Calculated properties

gaseous SiH2Et2, name: diethylsilane by CCSD(T)//ωB97X-D3(BJ) (remark: not checked against measurements) => vertical IE 10.37 eV, adiabatic ionisation energy 9.39 eV